TiNi3 [Pmmn]; r2SCAN; density 8.094 g/cm^3; mean NN distance 2.492 Å; unit cell dimension a 4.069 Å; unit-cell parameter b 5.056 Å; lattice parameter c 4.466 Å; shortest interatomic distance involving Ni 2.479 Å
TiW3Co8 [P-4m2]; r2SCAN; density 12.02 g/cm^3; mean NN distance 2.479 Å; unit cell dimension a 4.712 Å; lattice parameter c 6.664 Å; average distance from the Ti site to its 16 nearest neighbors 2.800 Å
VPt₃Se₄Te₄ [P3m1], antiferromagnetic order between adjacent (10-10) planes; r2SCAN+D3(BJ); density 8.810 g/cm^3; mean NN distance 2.605 Å
ZnTaNbSb3 [I212121]; r2SCAN; density 9.667 g/cm^3; mean NN distance 2.818 Å; unit cell dimension a 5.362 Å; unit-cell parameter b 5.363 Å; lattice parameter c 16.83 Å; average distance from the Zn site to its 8 nearest neighbors 2.783 Å
TiNbSn₂S₈ [P2/m]; r2SCAN+D3(BJ); density 4.075 g/cm^3; mean NN distance 2.476 Å; unit cell dimension a 5.771 Å; unit-cell parameter b 7.076 Å; lattice parameter c 6.334 Å; β (conventional cell) 90.04 °
Ca5MgIr2O12 [P1]; r2SCAN; density 4.960 g/cm^3; mean NN distance 2.037 Å; unit cell dimension a 6.439 Å; unit-cell parameter b 6.450 Å; lattice parameter c 6.468 Å; average distance from the Mg site to its 6 nearest neighbors 2.182 Å
Ba₂LuO₃F [P4/nmm]; HSE06; density 6.775 g/cm^3; mean NN distance 2.332 Å; unit cell dimension a 4.313 Å; lattice parameter c 13.62 Å; average distance from the Lu site to its 5 nearest neighbors 2.169 Å
B20 PtAl [P2₁3], +0.5% uniaxial strain parallel to [110]; r2SCAN; density 12.68 g/cm^3; mean NN distance 2.601 Å; shortest center-to-vertex distance in the Pt coordination polyhedron 2.599 Å; distance from Pt to its farthest first-shell neighbor 2.632 Å; mean ε_trans -0.159 % [measured: unstrained PtAl (P213): density = 12.8 g/cm³ (X-ray)]
WMo₂Si₂C₅ [R3m]; r2SCAN; density 6.912 g/cm^3; mean NN distance 1.947 Å; unit cell dimension a 3.117 Å; lattice parameter c 42.14 Å; average distance from the Mo site to its 4 nearest neighbors 2.033 Å
Ni₂AlB₂ [Cmmm]; PBEsol; density 6.065 g/cm^3; mean NN distance 2.017 Å; unit cell dimension a 2.972 Å; unit-cell parameter b 11.03 Å; lattice parameter c 2.773 Å; average distance from the Ni site to its 6 nearest neighbors 2.160 Å
Hg₅SnSe₅Te [Pmm2]; r2SCAN; density 7.120 g/cm^3; mean NN distance 2.719 Å; unit cell dimension a 4.428 Å; unit-cell parameter b 4.486 Å; lattice parameter c 19.31 Å; average distance from the Sn site to its 4 nearest neighbors 2.986 Å
indium monosulfide [Pm-3m]; r2SCAN; density 5.938 g/cm^3; mean NN distance 2.988 Å; unit cell dimension a 3.450 Å; average distance from the S site to its 8 nearest neighbors 2.988 Å [measured: InS (Pnnm): density = 5.18 g/cm³]
Pt₄SiGe [Pmn2₁]; r2SCAN; density 16.02 g/cm^3; mean NN distance 2.405 Å; unit cell dimension a 3.676 Å; unit-cell parameter b 6.543 Å; lattice parameter c 7.596 Å; average distance from the Pt site to its 13 nearest neighbors 2.895 Å
FeRuCo₁₆ [C2/m]; r2SCAN; density 9.126 g/cm^3; mean NN distance 2.453 Å; unit cell dimension a 8.311 Å; unit-cell parameter b 7.523 Å; lattice parameter c 7.073 Å; β (conventional cell) 115.2 °
MgY2Ag [Amm2]; r2SCAN; density 4.896 g/cm^3; mean NN distance 3.058 Å; unit cell dimension a 4.806 Å; unit-cell parameter b 3.681 Å; lattice parameter c 11.88 Å; shortest interatomic distance involving Ag 2.909 Å
In₄B₂P₅Sb [P3m1]; r2SCAN; density 4.714 g/cm^3; mean NN distance 2.313 Å; unit cell dimension a 3.941 Å; lattice parameter c 19.84 Å; In-site bond distance averaged over the first neighbor shell 2.537 Å
BiZnPTe [R-3m]; r2SCAN+D3(BJ); density 6.965 g/cm^3; mean NN distance 2.736 Å; unit cell dimension a 4.126 Å; lattice parameter c 42.00 Å; average distance from the Bi site to its 6 nearest neighbors 3.041 Å
CdPb3Se4 [I-42m]; PBEsol; density 6.034 g/cm^3; mean NN distance 2.765 Å; unit cell dimension a 6.596 Å; lattice parameter c 13.28 Å; average distance from the Pb site to its 4 nearest neighbors 2.935 Å
BaSrAg₂O₈ [P1]; r2SCAN; density 5.208 g/cm^3; mean NN distance 1.848 Å; unit cell dimension a 4.681 Å; unit-cell parameter b 6.016 Å; lattice parameter c 6.594 Å; average distance from the Ag site to its 4 nearest neighbors 2.023 Å
Ti₂Nb₆C₄AsP₃ [Cm]; r2SCAN; density 6.657 g/cm^3; mean NN distance 2.297 Å; unit cell dimension a 23.88 Å; unit-cell parameter b 3.284 Å; lattice parameter c 5.692 Å; β (conventional cell) 103.8 °
silicon ditelluride [I4/mcm]; HSE06+D3; density 4.006 g/cm^3; mean NN distance 2.510 Å; unit cell dimension a 8.509 Å; lattice parameter c 6.488 Å; average distance from the Te site to its 2 nearest neighbors 2.510 Å [measured: SiTe2 (CdI2 type, P-3m1): density = 4.39 g/cm³ (pycnometry)]
Ga₅B₃N₇P [P3m1]; r2SCAN+rVV10; density 5.091 g/cm^3; mean NN distance 1.751 Å; unit cell dimension a 2.901 Å; P-site bond distance averaged over the first neighbor shell 2.348 Å
BAl₃As₂P₂ [Pm]; r2SCAN; density 3.287 g/cm^3; mean NN distance 2.225 Å; unit cell dimension a 5.386 Å; unit-cell parameter b 3.744 Å; lattice parameter c 7.606 Å; β (conventional cell) 90.12 °
phosphorus [Pa-3]; r2SCAN+D3(BJ); density 1.469 g/cm^3; mean NN distance 1.891 Å; unit cell dimension a 6.542 Å; P-site bond distance averaged over the first neighbor shell 1.891 Å [measured: P (P4 molecular solid): density = 1.82 g/cm³ (298 K)]